According to PBE+D3(BJ), SbGaSe2Te in R3m has an enthalpy of formation of -0.26 eV atom⁻¹.
According to PBE, Cr<sub>5</sub>Te<sub>8</sub> in P-3m1 has an enthalpy of formation of -0.21 eV atom⁻¹.
At the MACE-MPA-0 (machine-learned potential) level, MoReS<sub>2</sub>Se<sub>2</sub> in R3m (remark: doubtful: it includes the strain energy of another functional's geometry) shows an enthalpy of formation of -0.46 eV atom⁻¹.
At the PBE+U level, Eu2Y6Ir5C12 in C2/m shows an enthalpy of formation of -0.30 eV atom⁻¹.
According to PBE, Al<sub>2</sub>Pd<sub>3</sub> in Fmmm (remark: doubtful: it relaxed to a cell whose proportions differ from the given one's by over 8%) has an enthalpy of formation of -0.82 eV atom⁻¹.
According to PBEsol, Al<sub>4</sub>MgN<sub>6</sub>Zr in Cm has an enthalpy of formation of -1.43 eV atom⁻¹.
According to PBEsol, Ba<sub>2</sub>NbO<sub>6</sub>Ti in P4/mmm has an enthalpy of formation of -3.11 eV atom⁻¹.
According to PBEsol, Ge3P4 in P31c has an enthalpy of formation of 0.14 eV atom⁻¹.
According to PET-OMat-S (machine-learned potential), IrRu<sub>2</sub> in C2/c has an enthalpy of formation of -0.05 eV atom⁻¹.
At the PBE level, Zn2GaSc3O8 in Cm shows an enthalpy of formation of -2.58 eV atom⁻¹.
According to PBE+U, MnNaO<sub>9</sub>P<sub>3</sub> in P-6c2 has an enthalpy of formation of -2.62 eV atom⁻¹.
According to PBE, Li<sub>2</sub>NbO<sub>6</sub>Sb in R3 has an enthalpy of formation of -2.09 eV atom⁻¹.
According to PBEsol, CeCuBi in F-43m (remark: doubtful) has an enthalpy of formation of -0.35 eV atom⁻¹.
According to PBE, AlCo<sub>2</sub>Zr<sub>3</sub> in Fd-3m has an enthalpy of formation of -0.38 eV atom⁻¹.
At the LDA level, orthorhombic nickel germanide shows an enthalpy of formation of -0.31 eV atom⁻¹.
According to LDA, TiMnO3 in R3c (remark: not the ground state; doubtful: it includes the strain energy of another functional's geometry) has an enthalpy of formation of -2.59 eV atom⁻¹. Experimentally, TiMnO3 (R-3) has a formation enthalpy of -1355.6 kJ/mol (298 K).